First-principles data

the reaction (CH3)2NNH2* → CH3N(CH2)NH2* + H* on Mo(110) precovered with 3.6 PF3 per nm², 1.12 nm² cell
functional: harmonic transition-state theory on optB88-vdW//rev-vdW-DF2
remark: the same calculation in rev-vdW-DF2 missed its lab check on clean surfaces' barriers; any barrier to entering the layer is left out; may be too fast, as any rise to the separated fragments isn't counted
log10 of the reactive sticking coefficient at 300 °C, neglecting site blocking by the layer: 0.0

conversion of adsorbed N2H4 to adsorbed NH2NH plus adsorbed hydrogen on Ir(111) covered beforehand by 1.9 hfac per nm², 1.61 nm² cell, hfac: hexafluoroacetylacetonate
functional: harmonic transition-state theory on rev-vdW-DF2
remark: this method missed its lab check on clean surfaces' barriers; the barrier may be too high, as the path starts above the reactants' lowest state; any barrier to entering the layer is left out
log10 of the reactive sticking coefficient at 300 °C, neglecting site blocking by the layer: 0.0

decomposition of adsorbed Rh(acac)3 to adsorbed Rh(acac)2 and adsorbed acetylacetonate on the rhodium (211) surface precovered with 5.6 oxygen atoms per square nanometer, 1.78 nm² cell, acac: acetylacetonate
functional: harmonic transition-state theory on rev-vdW-DF2
remark: this method missed its lab check on clean surfaces' barriers; any barrier to entering the layer is left out; DFT didn't follow the whole path; may be too fast, as any rise to the separated fragments isn't counted
log10 of the reactive sticking coefficient at 300 °C, neglecting site blocking by the layer: -3.5

reaction Ru(PhEt)(chd)* → Ru(chd)* + PhEt* on Ru(10-15) precovered with 5.9 CO per nm², 1.69 nm² cell, PhEt: ethylbenzene, chd: 1,3-cyclohexadiene
functional: harmonic transition-state theory on r2SCAN+rVV10//rev-vdW-DF2
remark: the same calculation in rev-vdW-DF2 missed its lab check on clean surfaces' barriers; may be too fast, as any rise to the separated fragments isn't counted
log10 of the reactive sticking coefficient at 300 °C, neglecting site blocking by the layer: 0.0